r2SCAN meta-GGA gives orthorhombic copper germanium selenide an interband ε_2 at 3 eV of 6.3 and an interband ε_2 at 5 eV of 8.3. r2SCAN meta-GGA gives SrPd5In7 [Imm2] an interband ε_2 at 3 eV of 10 and an interband ε_2 at 5 eV of 6.1. r2SCAN meta-GGA predicts that cubic AlPdTiZn [F-43m, No. 216] has an interband ε_2 at 0.5 eV of 6.1, an interband ε_2 at 0.75 eV of 9.9, an interband ε_2 at 1 eV of 25, an interband ε_2 at 1.25 eV of 29, an interband ε_2 at 1.5 eV of 23 and an interband ε_2 at 2 eV of 14. r2SCAN meta-GGA predicts that monoclinic SbSc₆Se₅ [C2/m, No. 12] has an interband ε_2 at 3 eV of 6.8 and an interband ε_2 at 5 eV of 7.4. r2SCAN meta-GGA gives rhombohedral Sc₂SiZn₁₆ [R3m, No. 160] an interband ε_2 at 0.5 eV of 79, an interband ε_2 at 0.75 eV of 55, an interband ε_2 at 1 eV of 48, an interband ε_2 at 1.25 eV of 36, an interband ε_2 at 1.5 eV of 32 and an interband ε_2 at 2 eV of 30. r2SCAN meta-GGA predicts that tetragonal Al₆CrLi [P4/mmm, No. 123] has an interband ε_2 at 0.5 eV of 43, an interband ε_2 at 0.75 eV of 56, an interband ε_2 at 1 eV of 48, an interband ε_2 at 1.25 eV of 58, an interband ε_2 at 1.5 eV of 52 and an interband ε_2 at 2 eV of 42. r2SCAN meta-GGA predicts that Sc6Bi3As2Te [C2/m] has an interband ε_2 at 3 eV of 15 and an interband ε_2 at 5 eV of 8.1. r2SCAN meta-GGA predicts that tetragonal GeMgNb [P4/nmm, No. 129] has an interband ε_2 at 3 eV of 19 and an interband ε_2 at 5 eV of 12.